Calculated properties

Formula	Space group	System	Functional	Remark	Result
splitting of surface-bound SiH2Cl2 into surface-bound SiHCl2 and H on the Co/Si-terminated (100) face of CoSi already carrying 8.5 adsorbed chlorine atoms per square nanometer	-	A = 1.17 nm²	r2SCAN+rVV10//rev-vdW-DF2	not checked against measurements; the surface itself rearranges; it may split as it lands; the energy of spin polarization is rev-vdW-DF2's; the slab's lower magnetic state isn't used	reaction energy with each species adsorbed separately 0.79 eV
(101) face of alpha-cristobalite (SiO2) bearing 4.9 chlorine atoms per square nanometer	-	O atom (in O3; bonded to O, and to Si of the surface) of reacted O3 (turned into ClO3 (with Cl from the slab, on Si)), surface coverage 0.61 nm⁻²	r2SCAN ΔSCF on r2SCAN+rVV10 geometries	its lab check passed, but had no case like this; other products may be lower; less sure, as electrons probably drifted into a level that the hole pulls down	O 1s binding energy (referenced to the vacuum level of the adsorbate-free surface, calibrated to one measured line) 538.37 eV; ΔBE(O 1s) vs. the substrate peak -0.08 eV; final-state term of ΔEB(O 1s) relative to the substrate peak -1.08 eV
free-standing (111) slab of monoclinic (P21/c) ZrO2 with 6 cation layers	-	bare, Al_Zr (1) with H_i (1) per 49 Å² cell, both in the surface cation layer	r2SCAN+rVV10	not checked against measurements; includes a lasting rearrangement of the host	site-averaged aluminum effective coordination number 4.0; ⟨d_bond⟩ of Al 1.785 angstrom; average Bader charge of Al 2.48 e; nearest Al–H separation 2.34 angstrom; average change in bond vectors far from the dopants 0.02 angstrom
Si2N2O	Cmc2_1, #36	point defect Sb_Si, μ_tot(q = -1) = 0 μB, μ_tot(q = -2) = 1 μB	HSE06	one charge is never the lowest (negative U); the same atoms are lower as another defect; such energies were too low in their lab check	vertical electron photoionization energy of the defect in charge state -2 2.48 eV; Eem for hole capture at q = -2 (vertical, if radiative) 4.11 eV
GaN(10-10) carrying 8.1 × 10¹⁴ HF cm⁻² on a termination of one NH2 per top Ga and one H per top N	-	cell area 0.99 nm²	HSE06//r2SCAN+rVV10	-	vacuum-level shift ΔE_vac from the unmodified surface, with the slab-interior potential as reference -0.86 eV
amorphous SiO2 with one OH group per six Si atoms (Si36O75H6 model)	-	one NO molecule, at one cell's bottleneck, in a ring of 7 Si and 7 O atoms, centred 2.02 Å from the nearest atom of the undisturbed glass, closest contact O to H 2.38 Å	r2SCAN+rVV10	the glass is a bond-switching model; the search can miss sites where the gas takes an electron or reacts; the top is approximate, as no saddle converged	site-to-site jump distance across the barrier 4.8 angstrom; Δr_max of the glass atoms (initial to final state of the jump) 1.3 angstrom; ΔE‡ for that one hop from the shallower to the deeper site (coarser settings) 0.30 eV; hopping barrier for that one jump from its deeper minimum, using coarser settings 1.02 eV
clean (001) face of TiSi2 in the C54 structure	-	C atom (bonded to H, 2 C and Ru; one of 3 alike) of intact adsorbed RuCp2, surface coverage 0.64 nm⁻²	r2SCAN ΔSCF on r2SCAN+rVV10 geometries	not checked against measurements; the thin slab distorts; the surface is metastable, as it has a lower form; partly dissociated, with a bond stretched by over 18%; a bond of the surface opens	C 1s CLS (reference: C bonded to H, 2 C and Ru in RuCp2 gas, adsorbate-free surface WF added) -2.12 eV; initial-state part of the C 1s shift (relative to C bonded to H, 2 C and Ru in gaseous RuCp2, after adding the adsorbate-free surface's work function) 0.06 eV; final-state (screening) part of the C 1s shift (relative to C bonded to H, 2 C and Ru in gaseous RuCp2, after adding the adsorbate-free surface's work function) -2.18 eV
Al on N's site in a stack of amorphous Ta2O5 between TiN(001) electrodes with 5.2 more O per nm²	-	1.5 Å from the electrode's outer plane at interface 1, at a site bonded to 5 Ti, 8.6×10¹³ per cm²	HSE06	one site in one model; the defect moves or rebonds away from this site	net Bader charge of the Al atom 1.74 e
adsorbate-free β-phase Ga2O3(010)	-	ordered monolayer of the alcohol C18H38O (R-OH → RO* + H*, R = octadecyl, H* on a surface anion)	optB88-vdW on rev-vdW-DF2 geometries	not checked against measurements; the uncoated surface has a lower, rebuilt form; a small difference, which magnifies errors	ΔE per added molecule (2.91 → 4.37 molecules/nm², ΔE < 0 favorable) -3.6 eV
gallium aluminum phosphide GaAl3P4	P-43m, #215	point defect K_i, ordered alloy	r2SCAN with HSE06 band edges + a hydrogenic model with r2SCAN's band mass	a lower state may be missing	(1+/0) charge transition level above the VBM 2.16 eV; donor ionization energy (1+/0) 0.15 eV
clean (010) face of orthorhombic NiSi (Pnma, shortest axis b)	-	surface Ni atom (bonded to 5 Si, and to I of the adsorbate; 0.1 Å above the adsorbate-free surface's top heavy atom) beside reacted TiI4 (split into I2Ti (on Ni and Si), I (on Si) and I (on Ni)), surface coverage 0.89 nm⁻²	PBEsol ΔSCF on r2SCAN+rVV10 geometries	its lab check passed, but had no case like this; the thin slab distorts; the surface is metastable, as it has a lower form; other products may be lower	ΔBE(Ni 2p3/2) vs. the substrate peak -0.85 eV
fluorinated wurtzite ZnO(10-10), with 11.9 F per nm²	-	Si atom (bonded to N and 3 C) of intact adsorbed SiMe3(NMe2), coverage 0.75 per nm²	PBEsol ΔSCF on r2SCAN+rVV10 geometries	its lab check passed, but had no case like this; the surface is metastable, as it has a lower form; a bond of the surface opens	Si 2p3/2 binding energy (referenced to the vacuum level of the adsorbate-free surface, calibrated to one measured line) 107.17 eV
polar Pca2_1 HfO2(001) slab between the (110) faces of two tungsten electrodes shorted together	-	8 cation planes thick, bcc W strained to fit the film, abrupt single-domain model, polarization counted from cubic fluorite, with 1/2 H added for each outermost cation at its top interface, polarized away from the top interface	LDA on r2SCAN+rVV10 geometries	not checked against measurements	Φn(top interface) − Φn(stoichiometric top interface) 0.15 eV
Rh	Fm-3m, #225	complex of two manganese atoms replacing two rhodium atoms, supercell size 108 sites, actual separation 4.65 Å, lattice-site separation 4.66 Å, 2 shared neighboring host atoms, ↑↓ spin configuration	r2SCAN	-	excess relaxation volume of the pair over the two separated defects combined 0.0 Å3; maximum host-atom displacement 0.01 angstrom; q_Bader(Mn) 0.89 e; shortest manganese-rhodium distance 2.68 angstrom; distance of the manganese atom from its nominal lattice position 0.00 angstrom
rutile TiO2 with 1 Ti replaced by Nd and 1 by Ta in a supercell of 16 formula units	-	minimum-energy arrangement among those tried, cell and ions relaxed to zero stress, Cm, a ≤ b along the undistorted rutile axes, single-domain state, fixed cell, 0 K	LDA	the same calculation in r2SCAN+rVV10 missed its lab check; the rutile cell is partly reconstructed; the rutile cell can't hold a distortion that may lower it; the cell is polar, so this may be a frozen ferroelectric's response; undoped rutile TiO2 comes out much too soft	average static dielectric constant 277; static εr (E ∥ a) 231; b-axis static dielectric constant 231; static permittivity parallel to the c axis 368
acid hydrolysis of the Ga–N bond in the GaN cluster model GaF2(H2O)-NHGa(OH)2(H2O) by aqueous H3O⁺	-	3 more waters included explicitly, 1 mol dm⁻³ etchant, proceeds by hydrolysis	ωB97M-V/SMD//B3LYP-D4	this method missed its lab check; the metal has fewer neighbors than in many solids, so may react far more easily than its film; the metal may hold too few waters; ωB97M-V's barriers on metals are below measured ones; forms with a further bridge, which can be much lower, were left out	gas-phase electronic contribution to the activation free energy at 25 °C 112.3 kJ/mol; continuum solvation term of the activation Gibbs energy ΔG‡ at 25 °C -30.2 kJ/mol; vibrational zero-point term in the activation Gibbs energy at T = 25 °C -3.8 kJ/mol; thermal enthalpy term ΔH‡_therm of the Gibbs energy of activation at 25 °C -2.7 kJ/mol; activation entropy term −TΔS‡ at 25 °C 4.1 kJ/mol
gas-phase reaction GaF3(py) → GaF3 + pyridine	-	py: pyridine	a collision-limit estimate on CCSD(T)//PBE0-D3(BJ)	not checked against measurements	upper limit of log10 k∞ (k∞ in s⁻¹) at 200 °C -0.8; upper limit of log10 k∞ (k∞ in s⁻¹) at 300 °C 2.5
bixbyite In2O3	Ia-3, #206	point defect Te_O, charge +1, spin 1/2, about C1 symmetry, nucleus: In with 6 O at 2.16 to 2.21 Å, 5.2 Å from the atom with the most spin	r2SCAN on HSE06 geometries	this charge is never the stable one; the isotropic part lacks core polarization	isotropic part of the ¹¹⁵In hyperfine interaction 60.5 MHz; b(¹¹⁵In) (A∥ = a + 2b) 1.53 MHz
gas-phase reaction Ni(C5Me5)2 → Ni(C5Me5) + C5Me5	-	-	a collision-limit estimate on ωB97M(2)//PBE0-D3(BJ)	not checked against measurements; a ground state's spin is unsure	upper limit of log10 k∞ (k∞ in s⁻¹) at 200 °C -21.4; upper limit of log10 k∞ (k∞ in s⁻¹) at 300 °C -14.0; upper limit of log10 k∞ (k∞ in s⁻¹) at 400 °C -8.8
polar orthorhombic (Pca21) HfO2 with Sc on 12.5% of the cation sites and W on 6.25% of the cation sites	-	stress-free, one quasi-random Hf26Sc4W2O64 cell	PBEsol	not checked against measurements	lattice parameter a 5.227 angstrom; b-axis lattice constant 5.002 angstrom; lattice parameter c 5.033 angstrom
the gas-phase ligand exchange MoCp(CO)2(NO) + Al(CH3)3 → Mo(CH3)(CO)2(NO) + Al(CH3)2Cp	-	-	ωB97X-D3(BJ)	-	R_Mo–C (reacting bond in reactant 1) 2.34 angstrom; Mo–C Mayer bond order in the first reactant (reacting bond) 1.78; Hirshfeld charge of Mo in the first reactant 0.36 e; second reactant's reacting Al–C bond length 1.96 angstrom; Mayer bond order of the reacting Al-C bond in the second reactant 1.05; Hirshfeld charge at the Al center of the second reactant 0.59 e
hexagonal La2O3	P-3m1	Al on La's site next to Zr on La's site, charge +1, C1 but nearly Cs symmetry, local vibrational mode: the 2nd highest of 4 found about its light atoms	r2SCAN	-	normalized kinetic energy distribution (KED) weight in the mode for a neighboring O atom 1.77 Å away from the defect's Al 0.43; normalized kinetic energy distribution (KED) weight in the mode for a neighboring O atom 1.80 Å away from the defect's Al 0.29; proportion of the vibrational mode's kinetic energy localised on the aluminum of the defect 0.22; polar angle θ of the displacement relative to c (defect Al) 90 °
Al(C2H5)F2 on aluminum-terminated D0₂₃-structured ZrAl3(110)	-	-	r2SCAN+rVV10//rev-vdW-DF2	the same calculation in rev-vdW-DF2 missed its lab check on binding energies	adsorption free energy in the harmonic approximation at 200 °C and 10 Pa -0.96 eV; adsorption free energy in the harmonic approximation at 300 °C and 10 Pa -0.68 eV; adsorption free energy in the harmonic approximation at 400 °C and 10 Pa -0.40 eV
palladium silicide Pd2Si	P-62m, #189	point defect Be_Si, most stable of the symmetry-inequivalent sites	r2SCAN	-	q_Bader(Be) 1.44 e; local magnetic moment on Be 0 Bohr magnetons; trace of the relaxation volume tensor -3.5 Å3; shortest beryllium-palladium distance 2.38 angstrom
diamond (C)	-	point defect W_C, defect charge -1, spin magnetic moment 1 μB	PBEsol	rough, as its electronic state depends on the k-points; rough, as its distortion may be an artifact of one k-point; the force constants are rough; sensitive to a small gap between the defect's levels	on-site IFC of W (softest axis) 47.5 eV/Å²; intermediate principal value of the onsite force-constant tensor Φii of the tungsten atom 49.1 eV/Å²; on-site force constant of W along the stiffest direction 58.4 eV/Å²
monoclinic HfO2(-111) after fluorination to a coverage of 18.3 F/nm²	-	one impact of a neutral 50 eV Kr atom, polar angle 0°, aim 0.1 Å from highest Hf, trajectory clearing F at 1.8 Å above the top by 0.54 Å and Hf at the top by 0.10 Å, T_slab = 0 K, depth origin at the host's highest atom, positive downward	r2SCAN molecular dynamics	one trajectory, not a mean	kinetic energy (KE) of the bombarding particle after 1.2 fs 50.01 eV; kinetic energy (KE) of the bombarding particle after 7.3 fs 49.85 eV; kinetic energy (KE) of the bombarding particle after 13.4 fs 48.01 eV; kinetic energy (KE) of the bombarding particle after 19.8 fs 38.04 eV; kinetic energy (KE) of the bombarding particle after 27.6 fs 23.32 eV; kinetic energy (KE) of the bombarding particle after 36.5 fs 16.27 eV
decomposition of adsorbed Ir(CH2CHCH2)3 to adsorbed Ir(CH2CHCH2)2 and adsorbed CH2CHCH2 on Ir(211) with 7.7 preadsorbed O atoms per nm²	-	A = 1.82 nm²	harmonic transition-state theory on optB88-vdW//rev-vdW-DF2	the same calculation in rev-vdW-DF2 missed its lab check on clean surfaces' barriers; may be too fast, as any rise to the separated fragments isn't counted	decadic logarithm of the forward rate coefficient in s⁻¹ at 200 °C 1.6; decadic logarithm of the forward rate coefficient in s⁻¹ at 300 °C 3.5; decadic logarithm of the forward rate coefficient in s⁻¹ at 400 °C 4.8; common logarithm of the reaction probability per surface collision from the gas phase at 300 °C, layer blocking not included 0.0
CH3CH2I* → C2H5* + I* over Mo(110) carrying 1.1 PhMe/nm²	-	A = 1.75 nm²	harmonic transition-state theory on r2SCAN+rVV10//rev-vdW-DF2	the same calculation in rev-vdW-DF2 missed its lab check on clean surfaces' barriers; further bonds break past the saddle	decadic logarithm of the forward rate coefficient in s⁻¹ at 200 °C 12.3; decadic logarithm of the forward rate coefficient in s⁻¹ at 300 °C 12.4; decadic logarithm of the forward rate coefficient in s⁻¹ at 400 °C 12.4; log10 of the site-normalized backward rate constant in s⁻¹ at unit coverages, 300 °C -7.7
a-GeS2	-	one N2 molecule, energetically preferred site in one glass model, centered 3.03 Å from the nearest atom of the unperturbed network, closest approach N–S at 3.17 Å	rev-vdW-DF2 on r2SCAN+rVV10 geometries	not checked against measurements; a learned potential made the glass	dissolution energy (referenced to the free gas, negative if favorable) -0.06 eV
clean Cu(111)	-	surface Cu atom (bonded to 9 Cu, and to O of the adsorbate; 0.2 Å above the adsorbate-free surface's top heavy atom) beside intact adsorbed AlMe2(OiPr), surface coverage 0.67 nm⁻²	RPBE ΔSCF on r2SCAN+rVV10 geometries	its lab check passed, but had no case like this	BE(Cu 2p3/2) relative to the Fermi edge with single-line experimental calibration 932.44 eV; ΔBE(Cu 2p3/2) vs. the substrate peak -0.37 eV
amorphous InGaZnO4	-	In atom (bonded to 5 O; 3.97 Å from the defect) at an O vacancy (charge +2; the missing O was bonded to 1 In and 2 Zn; nearest metals Zn at 2.0 Å, In at 2.2 Å, Zn at 2.4 Å, Ga at 2.7 Å and Ga at 2.7 Å)	r2SCAN	such values missed their lab check, which had only other elements; a learned potential made the glass	nuclear quadrupole interaction constant C_Q(¹¹⁵In) 217 MHz; quadrupolar asymmetry parameter ηQ 0.51
intermetallic CuAl2	I4/mcm, #140	randomly distributed Ti_Al substitutional defects, Al-site fraction 18%, overall site fraction 11.9/100, no phonons, direction-averaged	LDA + Kubo-Greenwood on PBEsol geometries	-	ρ0 102 uOhm cm; ρ_res/c (c = defect concentration) 8.6 μΩ cm per % of sites